Computed values

At the DFT (PBEsol) level, Hf2Co3Ge [P63/mmc] shows a formation energy of -0.58 eV atom⁻¹.
According to HSE06 hybrid DFT, the (100) In4GaN5 surface [Imm2] (3.4 Å film) has a conduction band minimum below the vacuum level of 3.72 eV.
According to r2SCAN meta-GGA, the (100) surface of Sc2Cu2Sn [Cmmm] (8.3 Å film) has a ⟨dNN⟩ of 2.585 Å, a distance between the top and bottom atomic planes of the slab of 6.200 Å and a shortest interatomic contact of 2.431 Å.
According to DFT (PBEsol), a V_P^× center (site 3 of 4) in Al5P4Sb [Cm] (50-atom cell) (remark: doubtful: the moment doesn't fit the electron count, so bands are partly filled on this k-mesh) has a net magnetic moment of the simulation cell (spin only) of 0.750 μB and a largest single-site spin moment (m_max) of 0.081 μB.
According to r2SCAN meta-GGA, NaLiMnBr2Cl2 [Pm] (remark: doubtful) has a harmonic average of the effective mass of holes over crystal directions of 2.434 mₑ.
At the DFT (PBEsol) level, a Fe_Ni center in Y2NiGe3 [P6/mmm] (1 in 4) (remark: doubtful) shows a net magnetic moment of the simulation cell (spin only) of 1.265 μB.
At the r2SCAN meta-GGA level, Ti5O [C2/c] shows a density of states within about 0.4 eV of the Fermi energy of 0.761 states/eV per atom.
At the HSE12 level, Ta5Co [Cmmm] shows a calculated VBM–CBM gap of 0.00 eV.
According to r2SCAN meta-GGA, a Ti_Nb center in Nb2Ru6B [Fm-3m] (1 in 8) has a unit cell dimension a of 7.894 Å, an average distance from the impurity site to the 12 nearest atoms of 2.791 Å and a ΔV_atom/V_atom of -0.262 %.
At the BEEF-vdW level, the (100) surface of BaIrRhSi2 [I-4m2] (6.1 Å film) shows an E_vac − EF of 3.67 eV.
According to DFT-LDA, Pb substituting for Sn (site 1 of 2) in Cd3Sn4HgTe8 [C2/m] (1 in 8) (remark: doubtful: it includes the strain energy of another functional's geometry) has an energy of substitution of -0.14 eV.
At the r2SCAN0 level, Sc5In3N8 [Amm2] shows a calculated largest energy gap near the Fermi level of 3.225 eV and a calculated ε(lowest unoccupied) − ε(highest occupied) of 3.225 eV.